Calculated properties

Calculations on a rhenium-for-tin substitution in dizinc stannate in P4₁22 with r2SCAN yield a net atomic charge of Re from Bader analysis, defect charge state +3 of 3.03 e, a net atomic charge of Re from Bader analysis, defect charge state +2 of 2.79 e, a net atomic charge of Re from Bader analysis, defect charge state +1 of 2.55 e and a net atomic charge of Re from Bader analysis, defect charge state 0 of 2.23 e.
Calculations on Al at the Zr position paired with N at the O position (Al(Zr)–N(O)) in ordered Hf0.5Zr0.5O2 in Pc (polar orthorhombic phase, Hf and Zr in alternate (001) planes, charge +3, spin 1/2, on the O site with 1 Hf and 2 Zr at a mean 2.11 Å, about C1 symmetry, nucleus: Al with 4 O at 1.79 to 1.90 Å, 1 N at 1.94 Å, 1 Hf at 2.92 Å and 1 Zr at 2.92 Å, part of the defect, 1.94 Å from the atom with the most spin) with PBEsol on HSE06 geometries (remark: the isotropic part lacks core polarization) yield an isotropic component of the aluminum-27 hyperfine interaction of 37.6 MHz and a b(²⁷Al) = (A∥ − A_iso)/2 of 5.17 MHz.
With PBEsol on r2SCAN geometries, we obtain for amorphous Zr2Al2O7 with one added Ge atom (Fermi level at mid-gap) (remark: not checked against measurements; a learned potential made the glass) an energetically favoured charge state of 2 e.
With harmonic transition-state theory on rev-vdW-DF2, we obtain for the reaction NiCp(NO)* → Ni(cyclo[CCHCHCHCH])(NO)* + H* on Al/Ni-terminated NiAl(110) precovered with 6.4 CH3 per nm² (0.94 nm² cell) (remark: this method missed its lab check on clean surfaces' barriers; the layer rearranges into a higher form than its reference, and a lower one may exist; may be too fast, as any rise to the separated fragments isn't counted) a base-10 logarithm of the forward reaction rate constant in s⁻¹ at 200 °C of -9.3, a base-10 logarithm of the forward reaction rate constant in s⁻¹ at 300 °C of -5.4, a base-10 logarithm of the forward reaction rate constant in s⁻¹ at 400 °C of -2.6 and a log10 of the reactive sticking probability at 300 °C, assuming no blocking by the layer of -9.5.
With r2SCAN+rVV10, we obtain for the reaction Si-H + NH3 → Si-NH2 + H2 of one molecule with one Si-H bond in amorphous Si52N56H16 (a model of Si-rich SiN:H at 13 at.% H concentration) (at one 1.48 Å bond picked for a low transition state, with the attacked Si bonded to 1 H and 3 N, and the leaving H to 1 Si, with the molecule beside it, before it reacts) (remark: the glass is a bond-switching model; other bonds change too) a Bader charge on Si at the site of attack of 2.99 e, a Bader charge of the leaving hydrogen of -0.68 e, a Bader charge of the molecule-derived N of -1.33 e and a net atomic charge of the transferred H from Bader analysis of 0.43 e.
Calculations on the band of the Si-O stretch of OH bonded to Hf and Si (one mode per cell) at the reacting site before the step O-HfBr3* + H2S → O-HfBr2(SH)* + HBr (earlier: HfBr4 binds at O-H and loses Br as HBr) on (101)-oriented alpha-cristobalite SiO2 with 4.9 Q3 Si-OH surface sites per nm² (1.6 nm² cell) with HSE06-D3(BJ) yield a mean bond length ⟨r⟩ of the stretching bonds of 1.674 Å.
Calculations on aqueous-phase HF attack cleaving the Sn–N linkage of the Sn(OH)3-NHSn(OH)3 cluster representing an oxidized tin nitride surface (3 further explicit waters, etchant at 1 mol/L, a path on which the metal first binds the new group) with LC-ωPBE-D3(BJ)/SMD//B3LYP-D4 (remark: this method missed its lab check; the metal has fewer neighbors than in many solids, so may react far more easily than its film; the metal may hold too few waters; ωB97M-V's barriers on metals are below measured ones; forms with a further bridge, which can be much lower, were left out) yield a Gibbs energy of activation at 25 °C taken as the largest increase from the reactants or any preceding minimum of 71.8 kJ mol⁻¹ and a log10(k_Eyring/s⁻¹) per bond at 25 °C with 1 mol/L etchant of 0.2.
Calculations on a freestanding [110]-oriented nanowire, 0.65 nm in diameter, of tetragonal Ta2Si in I4/mcm (18 atoms per repeat, as Ta12Si6) with r2SCAN yield a N_broken/N_bulk for bonds no longer than 3.16 Å in the ideal cut of 36 % and a fraction of undercoordinated atoms in the ideal bulk-cut structure of 89 %.
With PBEsol, we obtain for randomly distributed S_Si substitutional defects in orthorhombic NiSi in Pnma (6.2 per 100 lattice sites, or 12% of the Si sites) a r.m.s. atomic displacement √⟨u²⟩ relative to the lattice sites of 0.05 Å and a largest principal strain against the perfect crystal at equal volume, in any cell, uncertain by up to 2 points of 1.6 %.
With HSE06, we obtain for Hf at the Al position paired with a vacant Al site (Hf(Al)–Va(Al)) in AlN (charge 0, spin 1, about Cs symmetry, nucleus: N with 2 Al at 1.81 Å and 1 Hf at 1.95 Å, 3.31 Å from the atom with the most spin) a site-projected net spin of p character (PAW sphere) of 0.031 electrons.
Calculations on the CH3OH* → CH2OH* + H* step on an Ru(0001) slab with 3.1 Me-amd per nm² already adsorbed (1.59 nm² cell, Me-amd: N,N'-dimethylacetamidinate) with harmonic transition-state theory on RPBE//rev-vdW-DF2 (remark: the reactant is unbound in this method, so this means little) yield a base-10 logarithm of the forward reaction rate constant in s⁻¹ at 200 °C of -7.9, a base-10 logarithm of the forward reaction rate constant in s⁻¹ at 300 °C of -4.7 and a base-10 logarithm of the forward reaction rate constant in s⁻¹ at 400 °C of -2.5.
With LAK on r2SCAN geometries, we obtain for Sn-substituted BAs (F-43m, B-site dopant fraction 3.12%, dopant concentration 1.1×10²¹ cm⁻³) (periodic array of neutral dopants, at the undoped r2SCAN lattice, no spin-orbit coupling) (remark: not checked against measurements) a Fermi level position above the CBM of 0.265 eV.
With rev-vdW-DF2//r2SCAN+rVV10, we obtain for ZrCp(NMe2)3 adsorbed on hydroxylated bixbyite In2O3(111), with 3.4 bridging OH per nm² (coverage 0.56 per nm², intact) (remark: not checked against measurements; a bond of the surface opens) an adsorption energy (negative if bound) of -1.09 eV.
Calculations on AlN (wurtzite), Ca content 8.33% and Zr content 8.33% of cation sites ((0001) film at -2% biaxial strain, one quasi-random Al40Ca4Zr4N48 cell, uniform polarization reversal through the layered hexagonal structure) with r2SCAN+rVV10 yield a mean anion–cation relative displacement of 1.237 Å and a path-averaged Z* per anion of -2.94 e.
With transition-state theory on r2SCAN+rVV10, we obtain for the reaction O-H* + BCl3 → O-BCl2* + HCl (first ligand exchange) on hydroxylated monoclinic HfO2(-111), with 2.3 terminal OH, 2.3 bridging OH and 2.3 H2O per nm² (1.31 nm² cell) (remark: this method missed its lab check on barriers; a lower path may exist; other bonds change too) a log_10 k(100 °C) for barrier crossing by the adsorbed reactant (k in s⁻¹) of -1.8, a log_10 k(200 °C) for barrier crossing by the adsorbed reactant (k in s⁻¹) of 1.5, a log_10 k(300 °C) for barrier crossing by the adsorbed reactant (k in s⁻¹) of 3.6 and a log_10 k(400 °C) for barrier crossing by the adsorbed reactant (k in s⁻¹) of 5.0.
With optB86b-vdW on r2SCAN geometries, we obtain for vacancy-assisted Sn migration in cubic RuSi in Pm-3m (on Si's site, paired with a vacancy of Si) (remark: not checked against measurements) a vacancy–solute binding energy, positive for attraction of 0.35 eV.
Calculations on an N dangling bond (backed by three Ga) with added F near the interface of Al2O3 on GaN(0001) (1.2 Å into the GaN from interface 2, the N face, (000-1), of GaN against Al2O3) with r2SCAN (remark: one site in one model; the site was built around H, so may be tight; a lower structure may be missing; the passivant doesn't stay bonded at the defect; the defect moves or rebonds away from this site; its depth differs with its charge; not checked against measurements) yield a ΔEb (positive if bound) with respect to F_i 5.1 Å deep in the GaN, EF at midgap(GaN) of 2.61 eV and a binding energy of F (positive for bound) referenced to the F interstitial 5.1 Å deep in GaN, EF at the conduction-band minimum of GaN of 2.61 eV.
Calculations on vacancy-compensated Gd-doped Hf0.5Zr0.5O2 (monoclinic, P21/c) with 12.5% Gd on cation sites and 3.12% vacancies on O sites (clamped to the polar phase's (001) plane at -2% biaxial strain, in its own lowest orientation, one quasi-random Hf14Zr14Gd4O62 cell) with PBEsol (remark: not checked against measurements) yield a film energy relative to the polar orthorhombic phase (Pca2_1) film of -9.4 meV per formula unit.
Calculations on interstitial hydrogen in amorphous indium tungsten oxide (In:W = 5:1) (mean over samples) with r2SCAN (remark: a learned potential made the glass; not checked against measurements; the RPA puts such levels lower in energy; single trapped electrons weren't searched, and may be lower in hybrids) yield a thermodynamic transition level (+1/-1) below EC (most favorable site per charge state, only hydride configurations at q = -1) of -0.81 eV and a (+1/-1) charge transition level below the conduction band minimum, between the most stable site of each charge state of -0.40 eV.
Calculations on SiH2Cl2 on fluorinated MgO(111) with bridging F at a surface density of 13.1 nm⁻² (coverage 1.09 per nm², intact) with HSE06-D3//r2SCAN+rVV10 (remark: not checked against measurements) yield an adsorption energy (negative if bound) of -0.46 eV.
With RPBE//rev-vdW-DF2, we obtain for the reaction Zr(N(CH3)2)3(Cp)* → Zr(N(CH3)2)2(Cp)* + N(CH3)2* on Al-terminated D023-ZrAl3(110) (remark: this method puts whole depositions too far uphill) a ΔE_rxn (species adsorbed separately) of -1.95 eV.
Calculations on amorphous La2O3 with one added Ga atom (Fermi level at mid-gap) with DD-PBE0 on r2SCAN geometries (remark: not checked against measurements; a learned potential made the glass; this method may prefer other sites) yield an energetically favoured charge state of 3 e.
With HSE06 on r2SCAN geometries, we obtain for an O atom (bonded to 2 Ga and 1 Zn; 3.18 Å from the defect) at an O vacancy holding one H (charge -1; as H on metal; the missing O was bonded to 1 Ga and 3 Zn; nearest metals Zn at 1.7 Å, Zn at 1.9 Å, Ga at 2.2 Å, Zn at 2.6 Å and Ga at 3.2 Å) in amorphous GaZnO_x (Ga/Zn = 1/1) (remark: such values missed their lab check; a learned potential made the glass; metals trap two of the electrons) a ¹⁷O C_Q of 5.43 MHz.
With HSE06, we obtain for a Si dangling bond (backed by two O and one Si) with P in place of the Si near the interface of SiO2 on Si(001) (model 2) (0.9 Å into the amorphous SiO2 from interface 1) (remark: one site in one model; shallow levels aren't counted) a most stable charge state over the full Si bandgap of 0.00 e.
Calculations on a shorted capacitor of polar (Pca21) ZrO2 (001) between WSi2(110) electrodes (8 cation planes thick, tetragonal WSi2 strained to fit the film, abrupt single-domain model, polarization counted from cubic fluorite) with LDA on r2SCAN+rVV10 geometries (remark: the same calculation in HSE06 missed its lab check; the electrode is strained by up to 7.2%) yield an n-type SBH (polarization away from the interface) of 0.95 eV, an electron Schottky barrier height with polarization pointing toward the interface of 1.95 eV and a p-type SBH (polarization into the interface) of 1.87 eV.
With r2SCAN, we obtain for a Zn atom (bonded to 4 O; 3.22 Å from the defect) at an O vacancy (charge 0; the missing O was bonded to 1 Ga and 2 Zn; nearest metals Zn at 1.6 Å, Zn at 1.6 Å, Ga at 2.4 Å, Zn at 2.7 Å and Zn at 2.8 Å) in amorphous GaZnO_x (Ga/Zn = 1/5) (remark: such values missed their lab check; a learned potential made the glass; the sign means little, as η is near 1) a nuclear quadrupole coupling constant C_Q of ⁶⁷Zn of 8.7 MHz and an EFG asymmetry parameter η of 0.92.
With LAK on r2SCAN geometries, we obtain for a Zn atom (bonded to 4 O at 1.93 to 2.02 Å) in amorphous GaZnO_x (Ga/Zn = 1/2) (defect-free, quenched sample 3) (remark: such values missed their lab check; a learned potential made the glass) a nuclear quadrupole coupling constant C_Q of ⁶⁷Zn of 25.4 MHz.
With B2GP-PLYP-D3(BJ)//ωB97X-D3(BJ), we obtain for gaseous SiCl3(hfac) (name: trichloro(hexafluoroacetylacetonato)silane) (remark: not checked against measurements) a first vertical ionization energy of 10.94 eV, an adiabatic ionization energy (AIE) of 10.11 eV, a vertical electron affinity EA_v of 1.30 eV, an adiabatic electron affinity EA_ad of 2.72 eV and a vertical detachment energy of the anion of 3.61 eV.
Calculations on the gas-phase dissociative electron attachment e⁻ + ScCl2(OSiMe3) → ScCl2 + OSiMe3⁻ with CCSD(T)//ωB97X-D3(BJ) (remark: not checked against measurements) yield a thermodynamic threshold energy at 0 K of 3.26 eV.
Calculations on C at the O position paired with Si at the Zr position (C(O)–Si(Zr)) in baddeleyite (ZrO2) (charge +1, spin 1/2, on the O site with 4 Zr at a mean 2.21 Å, about C1 symmetry, nucleus: O with 3 Zr at 2.07 to 2.14 Å, 2.74 Å from the atom with the most spin) with HSE06 (remark: this charge is never the stable one) yield a ¹⁷O hyperfine coupling (Axx + Ayy + Azz)/3 of -14.1 MHz, an electron–nuclear dipolar coupling constant T for ¹⁷O (A∥ = A_iso + 2T) of -3.40 MHz, a ¹⁷O quadrupole coupling constant of -1.05 MHz, an EFG asymmetry parameter η of 0.64, a Voronoi spin population of the atom of 0.024 electrons and a s-projected spin magnetization within the atom's PAW sphere of 0.002 electrons.
With r2SCAN+rVV10, we obtain for Ho-doped polar orthorhombic HfO2 (Pca2₁) with Ho on 12.5% of cation sites and charge-compensating vacancies on 3.12% of O sites (stress-free, one quasi-random Hf28Ho4O62 cell) an average Born effective charge of Ho of 3.93 e, an average Born effective charge of Hf of 5.14 e and an average Born effective charge of O of -2.57 e.
Calculations on the gas-phase abstraction Rh(EtCp)(CO)2 + CH3 → Rh(cyclo[C(CHCH3)CHCHCHCH])(CO)2 + CH4 with ωB97X-D3(BJ) yield an entropy of reaction at 298 K and 1 bar of 0.9 J/(mol K) and a ZPE contribution to the enthalpy of reaction of 1.9 kJ mol⁻¹.